Calculated properties

r²SCAN on HSE06 geometries gives a nearest-neighbor N_O–Ga_Hf pair in ordered Hf0.5Zr0.5O2 (Pc, #7) (polar orthorhombic phase, Hf and Zr in alternate (001) planes, charge +1, spin 1/2, on the O site with 2 Hf and 1 Zr at a mean 2.11 Å, about C1 symmetry, nucleus: Zr with 7 O at 2.04 to 2.31 Å, 3.08 Å from the atom with the most spin) (remark: the isotropic part is numerically unsure by about 3 MHz; the isotropic part lacks core polarization; in a test radical the isotropic part was over 25% off the all-electron value) an isotropic ⁹¹Zr HFCC of -18.4 MHz.
DD-PBE0 on HSE06 geometries predicts that a nearest-neighbor H_i–La_Zr pair in monoclinic zirconium dioxide (charge -1, spin 1/2, about C1 symmetry, nucleus: Zr with 7 O at 2.06 to 2.28 Å, 3.58 Å from the atom with the most spin) (remark: hardly checked against measurements for such a metal; this charge is never the stable one; much of the isotropic part may be the PAW potential's error; the isotropic part is numerically unsure by about 3 MHz; the orbital term is left out, and may be large; the isotropic part lacks core polarization) has an isotropic ⁹¹Zr HFCC of -9.42 MHz.